Calculated properties

TASK predicts that an interstitial H atom near the interface of an Al2O3 layer on Ge(001) (0.3 Å into the Ge from interface 2, the lower (001) face of Ge against Al2O3, bonded to 1 O at charge +1, bonded to 1 O at charge -1) (remark: one site in one model; shallow levels aren't counted; the H stays a proton, with its electrons on the stack's own atoms; its depth differs with its charge) has a preferred charge state for a Fermi level at the Ge valence-band edge of 1 e and a q at E_F = E_CBM of Ge of -1 e.